Simulation summary

Task: estimate the HSE06 hybrid DFT result for C17H13FN2OS [P-1].
Answer: theoretical minimum direct energy gap 2.62 eV and theoretical E_gap with SO coupling 2.52 eV

Q: What does r2SCAN+rVV10 give for C10H23NO4 [P-1]?
A: The theoretical minimum direct energy gap is 3.99 eV.

Task: estimate the HSE06 hybrid DFT result for LiInCl2 [Ima2].
Answer: theoretical minimum direct energy gap 2.76 eV and theoretical E_gap with SO coupling 2.66 eV

Q: What does r2SCAN+U give for TlCuFeF6 [C2]?
A: The theoretical minimum direct energy gap is 1.53 eV and the theoretical E_gap with SO coupling is 1.47 eV.